DFT-LDA run on Cs₃F₂Br (P-3m1), (10-10)-plane biaxial strain: -4.5%, cell clamped out of plane finished: theoretical energy band gap = 4.1 eV
PET-MAD-S 1.6 (machine-learned potential) run on Hg4S2SeTe (P-4m2) finished: C44 = 20.42 GPa, Poisson's ratio (Hill) = 0.368, longitudinal acoustic velocity (polycrystalline average) = 2.950 km s⁻¹, shear sound speed (polycrystalline) = 1.347 km s⁻¹, Debye temperature (elastic) = 146.7 K